{"formula": "Cl/Si(111) (1 ML, one Cl on each top Si)", "case": "C atom (in C4H10AlO; bonded to H, O and 2 C) of reacted AlMe2(OiPr) (split into C4H10AlClO (with Cl from the slab, with no bond to the surface) and CH3 (on Si)), coverage 0.87 per nm²", "xc": "r2SCAN+rVV10", "remark": "other products may be lower", "C–H bond length [Å]": 1.10, "C–O bond length [Å]": 1.42, "r(C-C) [Å]": 1.52, "height above the topmost non-hydrogen atom of the adsorbate-free surface [Å]": 2.9}